[HSE06] GaVO4 (gallium vanadate) (P2/c), keeping the GaTaO4 lattice: calculated min. direct gap = 2.905 eV
[mTASK] ZrSi2-type hafnium digermanide, ε_[001] = +2%, uniaxial: density of electronic states g(E) within roughly 0.2 eV on either side of the Fermi level = 0.225 states/eV per atom
[PBEsol] Ba3Y (Fm-3m): electron-phonon coupling strength λ = 0.396, average distance an electron travels between collisions at 300 K = 4.533 nm
[rMS-RPBEl] Sn2GeSi (Pmm2): density of electronic states g(E) within roughly 0.2 eV on either side of the Fermi level = 0.043 states/eV per atom
[PBEsol] FeNbF6 (Fm-3m), -0.5% (001) biaxial strain (remark: without LO-TO splitting): top zone-centre optical mode = 564 cm^-1
[PBEsol] Sr2WCO6 (P-1): atomic volume = 12 Å^3/atom
[GAM] Cu2ZnGeSe2STe (P1): atomic volume = 24 Å^3/atom
[PBEsol] CdGa2PbAs4 (I-42m) (remark: without LO-TO splitting): top zone-centre optical mode = 234 cm^-1
[r2SCAN] Au6LiAg (Cmmm), ε_[010] = -1.5%, uniaxial (remark: without LO-TO splitting): top zone-centre optical mode = 279 cm^-1
[SevenNet-l3i5 (machine-learned potential)] LuAl (Pm-3m), ε_[001] = +1.6%, uniaxial: strain energy = 0.098 meV atom⁻¹, applied uniaxial stress (σ > 0 for tension) = 0.065 GPa
[SCAN+rVV10] HfZr2S6 (C2/m): E_form = -1.8 eV atom⁻¹
[MACE-MPA-0 (machine-learned potential)] Zn2ScIn3O8 (R-3m): K0 = 139 GPa
[r2SCAN] CaPdAgGa (R3m), on the lattice of CaPdCuGa: product of resistivity and electron mean free path in the ab plane = 8.337 10⁻¹⁶ Ω m², product of resistivity and electron mean free path along the c direction = 20.33 10⁻¹⁶ Ω m²
[r2SCAN+rVV10] HfSe2 (hafnium diselenide) (R-3m), keeping the TiSe2 lattice: frequency of the lowest Γ-point optical mode (negative values denote imaginary frequencies) = 109.0 cm^-1
[PET-OMat-S (machine-learned potential)] SiGeO4 (I-4), 1:1 superlattice: Tr(κL)/3 at 300 K = 15.60 W/m·K, basal-plane (⊥ c) lattice thermal conductivity at T = 300 K = 17.22 W/m·K, lattice thermal conductivity parallel to c (300 K) = 12.37 W/m·K, isotopically pure lattice thermal conductivity κ_pure at 300 K, averaged over x, y and z = 15.81 W/m·K
[DD-PBE0] CsSbF6 (cesium hexafluoroantimonate) (Fm-3m): calculated E_gap = 13.2 eV